Calculated properties

We ran LAK ΔSCF on r2SCAN geometries on an In atom (neighbours O at 2.14, 2.21, 2.21, 2.21, 2.28 and 2.29 Å; nearest metal Ga at 3.05 Å; 3.4 Å from the defect) at interstitial H (charge +1; as a hydroxyl; nearest metals Zn at 2.3 Å, Ga at 2.5 Å, In at 2.6 Å, In at 3.4 Å and In at 3.4 Å) in amorphous phase of In-Ga-Zn-O with 4:1:1 cation stoichiometry (remark: not checked against measurements; a learned potential made the glass; includes a lasting rearrangement of the glass; without the cell's charged background, about 0.2 eV higher per unit of positive charge) and found that its In 3d BE shift vs. mean In BE of the defect-free film is 0.14 eV.